| Compound | Space group | Case | Theory | Result |
|---|---|---|---|---|
| ordered In0.5Al0.5Sb | R3m | - | GGA-PBEsol | energy difference ΔE with respect to the P-4m2 phase 5.41 meV/atom |
| Ag3AsSe4 | P-43m | -1.6% isotropic strain within the (111) plane | HISS | volume per atom 26.0 Å³/atom |